Simulation summary

| compound | space group | method | result |
|---|---|---|---|
| strontium copper fluoride (SrCu2F6) | #12 | r2SCAN+U | E_form -2.65 eV/atom |
| CaCu3Sn2 | C2/m | r2SCAN meta-GGA | (ρλ)_max (worst transport axis) 37.9 ×10⁻¹⁶ Ω m² |
| intermetallic LaY2Sn | #63 | r2SCAN meta-GGA | total magnetic moment per atom 0.25 μB/atom |
| intermetallic Ba4Pt2Ga3 | #12 | r2SCAN meta-GGA | imaginary part of the dielectric constant due to interband transitions at 0.5 eV 59; imaginary part of the dielectric constant due to interband transitions at 0.75 eV 41; imaginary part of the dielectric constant due to interband transitions at 1 eV 29; imaginary part of the dielectric constant due to interband transitions at 1.25 eV 24; imaginary part of the dielectric constant due to interband transitions at 1.5 eV 20; imaginary part of the dielectric constant due to interband transitions at 2 eV 12 |
| barium ruthenium antimonide (BaRu2Sb2) | #139 | r2SCAN+rVV10 | free-carrier plasma energy without interband screening 3.05 eV; unscreened plasma energy (minimum over polarisation directions) 2.72 eV; energy of the lowest plasmon mode 11.82 eV; solar absorptance of an opaque sample 53 %; T_vis of a 10 nm film 29 %; energy width ΔE of the hyperbolic window 0.00 eV |
| C10H6Cl2N2O2 | #14 | r2SCAN+rVV10 | average volume of carbon atoms by Bader partitioning 8.6 Å^3; average volume of hydrogen atoms by Bader partitioning 5.8 Å^3; average volume of oxygen atoms by Bader partitioning 15.0 Å^3; average volume of nitrogen atoms by Bader partitioning 16.8 Å^3; average volume of chlorine atoms by Bader partitioning 30.2 Å^3 |
| Mg2Ni2RuZn5 | P4/mbm | r2SCAN meta-GGA | 3d-projected local density of states at the Fermi level per eV per nickel atom 0.36; 4d-projected local density of states at the Fermi level per eV per ruthenium atom 0.50; 3d-projected local density of states at the Fermi level per eV per zinc atom 0.006 |
| zirconium copper silicide (ZrCu6Si2) | #123 | r2SCAN meta-GGA | Re ε_r at 633 nm wavelength -3.4; imaginary dielectric function ε_2(633 nm) 11 |
| intermetallic Mg2Hf2Zr | #139 | r2SCAN meta-GGA | plasma frequency 3.78 eV; Fermi velocity v_F (rms) 4.28 ×10⁵ m/s; ρ_0λ product 15.9 ×10⁻¹⁶ Ω m²; plasma frequency along the direction where it is lowest 2.11 eV; maximum Drude plasma frequency 4.38 eV; resistivity–mean free path product along the best axis 11.9 ×10⁻¹⁶ Ω m² |
| La3Cu4P4O2 | #139 | r2SCAN meta-GGA | C11 192 GPa; C12 46.4 GPa; C13 67.4 GPa; C33 128 GPa; C44 45.9 GPa; C66 53.8 GPa |
| intermetallic V4WFe | #123 | r2SCAN meta-GGA | maximum local spin magnetic moment μ_spin within a sphere 2.26 μ_B |
| silver manganese zirconium sulfide (AgMnZrS4) | #74 | r2SCAN meta-GGA | zz component of the Ag electric-field-gradient tensor in its principal axis system 2.85 ×10²¹ V/m²; (V_xx − V_yy)/V_zz at the Ag site 0.79; zz component of the Mn electric-field-gradient tensor in its principal axis system -1.26 ×10²¹ V/m²; (V_xx − V_yy)/V_zz at the Mn site 0.09; Mn NQCC (absolute value) 10.0 MHz; maximum manganese nuclear quadrupole resonance (NQR) frequency 3.00 MHz |